Calculated properties

With r2SCAN on r2SCAN+rVV10 geometries, we obtain for a freestanding (010)-oriented ZrO$_2$ thin film 2 cation layers thick, cut from the ferroelectric orthorhombic Pca2_1 phase (polar axis ∥ c, surface O-to-F exchange (2 F per O) at a coverage of 2 exchanged O per 27 Å² on each face) (remark: not checked against measurements; the film left that phase as it relaxed, and what it became depends on the search) a surface excess energy per unit area, averaged over the top and bottom surfaces and referenced to the crystal and free HF and H$_2$O at 0 K of -1.566 J m⁻², a ΔE vs. bulk m-phase (P21/c) and free HF and H$_2$O at 0 K of -1260.7 meV per cation and a size of the vacuum-level shift from one face to the other of 0.00 eV.
Calculations on a freestanding (010)-oriented HfO$_2$ thin film 2 cation layers thick, cut from the ferroelectric orthorhombic Pca2_1 phase (polar axis ∥ c, surface O-to-F exchange (2 F per O) at a coverage of 2 exchanged O per 26 Å² on each face) with PBEsol on r2SCAN+rVV10 geometries (remark: not checked against measurements; the film left that phase as it relaxed, and what it became depends on the search) yield a surface excess energy per unit area, averaged over the top and bottom surfaces and referenced to the crystal and free HF and H$_2$O at 0 K of -1.343 J m⁻², a ΔE vs. bulk m-phase (P21/c) and free HF and H$_2$O at 0 K of -1043.2 meV per cation, a substitution energy per O replaced with 2 F, relative to the clean slab, with HF as reactant and H$_2$O as by-product (negative if exothermic) of -2.576 eV and a size of the vacuum-level shift from one face to the other of 0.00 eV.
With one-shot HSE06 on r2SCAN+rVV10 orbitals and geometries, we obtain for an unsupported 2-cation-layer Hf$_{0.5}$Zr$_{0.5}$O$_2$ (001) slab cleaved from the centrosymmetric orthorhombic Pbcn phase (clean slab, Hf and Zr on alternating planes, indexed to a 5.0 × 5.7 × 5.2 Å bulk cell) (remark: not checked against measurements; the film left that phase as it relaxed, and what it became depends on the search) a surface excess energy per unit area relative to the parent crystal, averaged over both sides of 1.240 J m⁻² and an energy with respect to the bulk monoclinic (P21/c) phase of 1173.2 meV per cation.